DFT results

HSE06 hybrid DFT run on NaClF2 (R-3m), (10-10) surface, 6.5 Å film finished: ionization energy = 7.98 eV
DFT (PBEsol) run on CdZn5S5Se (Cm, no. 8), P(S) (site 1 of 5), 1/15 substitution finished: substitution energy = 2.29 eV
DFT (PBEsol) run on Fe4CoPdNi2 (I4mm, no. 107) finished: net magnetic moment = 1.70 μB/atom
r2SCAN meta-GGA run on Cd2SeTe (Pmm2), neutral Te vacancy (site 1 of 3), 24-atom cell, from the pure elements finished: formation energy = 2.79 eV
DFT (PBEsol) run on Cd5STe4 (I-4m2), neutral Te vacancy (site 2 of 2), 30-atom cell, from the pure elements finished: formation energy = 2.51 eV
HSE06 hybrid DFT run on PbCdSn2S4 (Pm, no. 6) finished: mean electron effective mass = 0.21 m_e
PET-OMat-S (machine-learned potential) run on Ti3In (Cmcm, no. 63) finished: volume = 18.2 Å³/atom
r2SCAN meta-GGA run on δ-tungsten mononitride (P-6m2, no. 187), Rh(W), 1/18 substitution finished: density of states within about 0.4 eV of the Fermi level = 0.430 states/eV per atom
r2SCAN meta-GGA run on K2As3 (Fmmm, no. 69), Ba(K) (8-fold site), 1/12 substitution finished: substitution energy = -0.67 eV
DFT (PBEsol) run on MgZn5Te6 (P3m1), Au substituting for Zn (site 2 of 5), 1 in 15 (remark: doubtful) finished: net spin moment of the cell = 0.208 μB, largest spin moment on one atom = 0.028 μB
HSE06+D3(BJ) run on titanous chloride (TiCl3) (C2/c, no. 15), free-standing 2D crystal, layer number N = 1 (remark: doubtful: this k-mesh is coarse for a metal) finished: ionization energy = 6.98 eV
DFT (PBEsol) run on Fe2Pt2Ni3 (C2/m, no. 12) finished: volume = 12.1 Å³/atom
BEEF-vdW run on CaAu2In2 (P-1), Tl substituting for In (5-fold site), 1 in 12 finished: density of states within about 0.4 eV of the Fermi level = 0.333 states/eV per atom
MS0 run on Ba2VO4 (I4/mmm, no. 139), (001) surface plane, thickness t = 19.9 Å (remark: doubtful: it includes the strain energy of another functional's geometry) finished: surface energy = 0.32 J/m2
HISS run on Mg2TaPt3 (P4/mmm, no. 123), (101) surface plane, thickness t = 11.1 Å finished: density of states within about 0.2 eV of the Fermi level = 0.344 states/eV per atom
vdW-DF run on BaSrMgIn (F-43m, no. 216), (110) surface plane, thickness t = 11.7 Å finished: density of states within about 0.2 eV of the Fermi level = 0.709 states/eV per atom
BEEF-vdW run on ZrSSe (Pm, no. 6), Ta(Zr) (next to 4 S and 2 Se), 1/8 substitution finished: substitution energy = 2.10 eV
HSE06 hybrid DFT run on InGa2B2P5 (R3m, no. 160), (11-20) surface plane, thickness t = 3.6 Å finished: computed band gap = 2.32 eV
HISS run on Cs2IrF2Br4 (C2/m, no. 12), Al(Ir), 1/4 substitution finished: computed gap between filled and empty levels = 0.909 eV, net spin moment of the cell = 4 μB, largest spin moment on one atom = 1.121 μB
HSE06 hybrid DFT run on Ta4Pt (P-1, no. 2) finished: computed band gap = 0.00 eV
rVV10 run on Bi2SbGaTe6 (Pm, no. 6), free-standing 2D crystal, layer number N = 1 finished: computed smallest direct gap = 0.527 eV
DFT (PBEsol) run on Sc4SbS2 (P21/m, no. 11), neutral V(Sb), 28-atom supercell, referenced to the pure elements (remark: doubtful: it relaxed to a cell whose proportions differ from the given one's by over 8%) finished: formation energy = 3.31 eV
HSE06 hybrid DFT run on Rb2AgCl7 (C2/m, no. 12), neutral V(Ag), 40 atoms per supercell finished: computed widest gap near the Fermi level = 1.742 eV, computed gap between filled and empty levels = 0.000 eV
MACE-MPA-0 (machine-learned potential) run on La2PtPdP2 (P-6m2, no. 187), neutral V(P) (next to 3 Pt), 24-atom supercell, referenced to the pure elements finished: formation energy = 3.13 eV
optB88-vdW run on La4SSe5 (Immm, no. 71), neutral V(La) (next to 6 Se), 30 atoms per supercell (remark: doubtful: the moment doesn't fit the electron count, so bands are partly filled on this k-mesh) finished: computed widest gap near the Fermi level = 0.364 eV, computed gap between filled and empty levels = 0.000 eV
r²SCAN+D3(BJ) run on orpiment (As2S3) (P21/c), Br substituting for S (site 1 of 3), 4.17% Br finished: lattice constant a = 4.185 Å, lattice constant b = 9.693 Å, lattice constant c = 12.26 Å, mean distance from the doped site to its 2 nearest neighbours = 2.780 Å, change in volume per atom = -0.584 %
SevenNet-l3i5 (machine-learned potential) run on PdNb2S2Se4 (C2/m, no. 12), neutral V(Se) (next to 2 Nb and 1 Pd), 27-atom supercell, referenced to the pure elements (remark: doubtful: it includes the strain energy of another functional's geometry) finished: formation energy = 1.41 eV
DFT-LDA run on PtNi5Al6 (P4/mmm), neutral Ni-on-Pt antisite, 48-atom cell finished: density of states within about 0.4 eV of the Fermi level = 0.416 states/eV per atom
SCAN+rVV10 run on Bi2Sb2Ga2Te9, sheet finished: electron affinity = 4.34 eV
PET-OMat-S (machine-learned potential) run on ScVFe2 (P4/mmm, no. 123), (110) surface plane, thickness t = 8.2 Å finished: surface energy = 1.89 J/m2
r2SCAN meta-GGA run on YCu4 (Fmmm, no. 69), Sc(Y), 1/6 substitution finished: density of states within about 0.4 eV of the Fermi level = 0.441 states/eV per atom
N12-SX run on Ba2PdPH (P21/m, no. 11) finished: computed band gap = 0.85 eV